LiCo2GaO4 (#12), under 8 GPa / DFT (LDA) (remark: doubtful) / density of states within about 0.2 eV of the Fermi energy: 0.168 states/eV per atom
IrRh2Sn (#139) / DFT (LDA) / density of states within about 0.2 eV of the Fermi energy: 1.210 states/eV per atom / mean carrier speed at the Fermi energy: 2.130 10⁵ m/s
PtPdGe2 (#31), under 2.5 GPa / DFT (PBE) / density of states within about 0.2 eV of the Fermi energy: 0.266 states/eV per atom
Fe2PtNi (#65), under biaxial strain of -1.5% in the (010) plane / DFT (PBEsol) / density of states within about 0.2 eV of the Fermi energy: 0.647 states/eV per atom / mean carrier speed at the Fermi energy: 4.113 10⁵ m/s / spin polarisation near the Fermi level: -34.01 % / maximum site-projected spin moment: 2.646 μB / mean biaxial stress (tension positive): -5.797 GPa